Crystal & Space group & System & Theory & Remark & Result \\
\hline
Cu7Al3 & C2/m & (100) surface, 12.8 Å film & DFT (PBEsol) & - & work function 4.30 eV \\
Ni2AuCu intermetallic & I-4m2 & (100) slab, 5.5 Å slab & r2SCAN meta-GGA & doubtful & surface energy 1.86 J/m2 \\
(100) Sc4SbTe3 surface & I4/mmm & 14.5 Å slab & r2SCAN meta-GGA & - & mean distance to the nearest neighbour 2.874 Å; distance between the film's outermost nuclei 12.37 Å; shortest distance between two atoms 2.773 Å \\
Cs3Ca3SeI8 & P1 & close pair & HSE06 hybrid DFT & - & calculated widest gap near the Fermi level 3.000 eV; calculated gap between filled and empty levels 3.000 eV \\
Hf2TiPt9 & P4/mmm & - & r2SCAN meta-GGA & - & lattice constant a 3.980 Å; lattice constant c 11.93 Å \\
ScSbSe2Te & P1 & neutral Sc vacancy (next to 3 Se and 3 Te), 30-atom cell, from the pure elements & r2SCAN meta-GGA & doubtful: it includes the strain energy of another functional's geometry & formation energy 4.71 eV \\
TaWS2Te2 & P-6m2 & - & r2SCAN+rVV10+SOC & - & formation energy -0.65 eV/atom \\
Ga4AlN2P3 & R3m & (11-20) surface, 7.2 Å film & HSE06 hybrid DFT & - & ionization potential 5.89 eV \\
GaY4TeSe2 & P2/m & Ga-site Sn, 1 out of 4 & DFT (PBEsol) & - & substitution energy -0.31 eV \\
YTeBr & Pmmn & - & HSE06+D3 & - & calculated band gap 2.06 eV \\
WPd2 & Immm & (100) surface, 4.1 Å film & EAM (force field) & - & surface energy 2.14 J/m2 \\
HfZr2TiO8 & Imm2 & (100) surface, 10.1 Å film & DFT (PBEsol) & doubtful: a label or description may not fit the structure that was computed & ionization potential 6.86 eV \\
rhombohedral CuLaO3 & - & O-site F, 1 out of 24 & SevenNet-0 (machine-learned potential) & - & substitution energy -1.71 eV \\
Zr2InAl & I-4m2 & (100) surface, 8.3 Å film & HSE06 hybrid DFT & - & work function 3.76 eV \\
1T-ZrTe2 & P-3m1 & - & BEEF-vdW & doubtful & density of states within about 0.4 eV of the Fermi level 0.308 states/eV per atom \\
strontium bismuth iodide (Sr2BiI) & - & (11-20) surface slab, thickness ≈ 10 Å, indices referred to the ordered cell, P substituted for the outermost Bi & BLYP & - & ionization potential 2.49 eV \\
titanium indium bismuth nitride (Ti4InBiN2) & P-6m2 & (11-20) slab, 6.4 Å slab & DFT (PBEsol) & - & surface energy 1.55 J/m2 \\
(11-20) ZrVCN surface & R-3m & 7.7 Å slab & vdW-DF3-opt1 & doubtful: it includes the strain energy of another functional's geometry & surface energy 2.74 J/m2 \\
Y3IrNi2Al3 intermetallic & P-62m & (10-10) slab, 12.1 Å slab & HSE06 hybrid DFT & - & work function 3.10 eV \\
Ti2In2N & R-3m & (11-20) surface, 7.8 Å film & DFT (PBEsol) & - & work function 3.70 eV \\
Fe4CoNi11 intermetallic & C2/m & neutral Ni monovacancy (site 2 of 5), 48-atom supercell, elemental reference states & r2SCAN meta-GGA & - & formation energy 1.77 eV \\
beta-W & - & La at a substitutional site (14-fold site), 1 out of 32 & r2SCAN meta-GGA & doubtful & substitution energy 5.00 eV \\
cobalt chromium phosphide (CoCrP2) & P2_1/m & - & HSE06 hybrid DFT & - & density of states within about 0.2 eV of the Fermi level 0.367 states/eV per atom \\
potassium copper hydride (KCuH2) & C2/m & (110) slab, 12.5 Å slab & r2SCAN meta-GGA & - & electron affinity 1.36 eV \\
lithium magnesium hydride (LiMgH3) & R-3 & (11-20) slab, 9.9 Å slab & HSE06 hybrid DFT & - & calculated smallest direct gap 4.616 eV \\
CsMoTeO6 & P312 & - & PET-OMat-S (machine-learned potential) & without LO-TO splitting & highest zone-center phonon 636 cm-1 \\
VMoC & P3m1 & (11-20) surface, 7.4 Å film & BEEF-vdW & - & work function 4.15 eV \\
Sc3Pd4Ag & R-3m & - & HSE06 hybrid DFT & - & density of states within about 0.4 eV of the Fermi level 0.468 states/eV per atom \\
La4As3Se & P2/c & neutral As monovacancy (site 1 of 3), 32-atom supercell, elemental reference states & HSE06 hybrid DFT & doubtful: it includes the strain energy of another functional's geometry & formation energy 4.17 eV \\
WPtAu & P4/nmm & (100) surface, 5.5 Å film & PET-OMat-S (machine-learned potential) & - & surface energy 1.65 J/m2 \\
Ru5Co3 & P3m1 & (11-20) surface, 6.6 Å film & DFT (PBEsol) & - & density of states within about 0.2 eV of the Fermi level 1.434 states/eV per atom; spin polarisation near the Fermi level -16.60 %; largest spin moment on one atom 1.805 μB \\
GdY2Zn6Al6 intermetallic & Fmmm & - & HSE06 hybrid DFT & - & formation energy -0.44 eV/atom \\